CrGa2S4 (P-3m1), -1.5% biaxial strain in the (0001) plane | r2SCAN+rVV10 | mean atomic volume: 20 Å^3/atom
monoclinic Zn4SeS2Te (Cm), +3.6% axial strain in the [100] direction | PET-OMat-S (machine-learned potential) | mean atomic volume: 24 Å^3/atom
tetragonal CdIn2Se4 (I4/m) | PBEsol+D3(BJ) (remark: without LO-TO splitting) | maximum zone-center phonon frequency (no LO-TO splitting): 248 cm^-1
tetragonal HfZrMoZn (P4mm) | PBEsol (remark: without LO-TO splitting) | maximum zone-center phonon frequency (no LO-TO splitting): 217 cm^-1
Pb4CdSnTe6 (P-3m1) | PBEsol (remark: doubtful) | average electron effective mass: 0.12 m0
orthorhombic ZrAgInSn (Pmmm) | OFR2 | mean atomic volume: 21 Å^3/atom
CsTaOCl4 (C2) | SevenNet-0 (machine-learned potential) | ΔEf: -2.0 eV atom⁻¹
trigonal Pt7Ni2 (P-31m), +1.6% equibiaxial strain in (11-20) | r2SCAN | net magnetization: 0.5 Bohr magnetons per atom